DFT results

[PBEsol+D3(BJ)] Ga3B3NAs5 (space group P2), neutral N self-interstitial (N_i), 24-atom simulation cell, with respect to the elemental phases (remark: doubtful: it includes the strain energy of another functional's geometry): energy of formation = -0.1 eV
[optB88-vdW] NbSeO5 (space group P1), neutral O vacancy (V_O) (site 10 of 10), 28-atom simulation cell, with respect to the elemental phases (remark: doubtful: it includes the strain energy of another functional's geometry): energy of formation = 0.4 eV
[r2SCAN+SOC] Ba8Pt2Pd3 (space group C2/m), neutral Pd-on-Pt antisite (Pd_Pt), 26-atom simulation cell, with respect to the elemental phases (remark: doubtful: it includes the strain energy of another functional's geometry): energy of formation = 0.6 eV
[GAM] Sc3Pd12Sb (space group P4/mmm), neutral Pd vacancy (V_Pd) (site 5 of 5), 32-atom simulation cell, with respect to the elemental phases (remark: doubtful: it includes the strain energy of another functional's geometry): energy of formation = 1.7 eV
[r2SCAN+SOC] Al5Ge (space group Cmmm), neutral Al-on-Ge antisite, 36-atom cell, Ge-rich (remark: doubtful: it includes the strain energy of another functional's geometry): energy of formation = -0.8 eV
[rev-vdW-DF2] KLi6TaO6 (space group R-3m), neutral Ta vacancy, 56-atom cell, from the pure elements (remark: doubtful: it includes the strain energy of another functional's geometry): energy of formation = 17.9 eV
[AM05] Nb5B2As (space group Fmmm), neutral interstitial N atom (N_i), 32-atom simulation cell, with respect to the elemental phases (remark: doubtful: it includes the strain energy of another functional's geometry): energy of formation = -0.1 eV
[PET-MAD-S 1.6 (machine-learned potential)] Mg3AlB8 (space group P6/mmm), neutral Al-on-Mg antisite (site 1 of 2), 48-atom cell, from the pure elements: energy of formation = 0.1 eV
[MACE-MPA-0 (machine-learned potential)] Sc2Ti2BiSb (space group I4mm), neutral Sc-on-Bi antisite (Sc_Bi), 30-atom simulation cell, with respect to the elemental phases: energy of formation = 2.7 eV
[DFT-r2SCAN] PbPdO2 (lead palladium oxide) (space group Imma), neutral O vacancy (V_O), 32-atom simulation cell, with respect to the elemental phases: energy of formation = 2.9 eV
[PET-OMat-S (machine-learned potential)] AgCr4AlS8 (space group F-43m), neutral Al-on-Cr antisite (Al_Cr), 28-atom simulation cell, with respect to the elemental phases (remark: not the ground state): energy of formation = -0.7 eV
[rMS-RPBEl] ordered W0.5Mo0.5Rh (space group Pmm2), neutral W vacancy (V_W), 32-atom simulation cell, with respect to the elemental phases (remark: doubtful: it includes the strain energy of another functional's geometry): energy of formation = 3.1 eV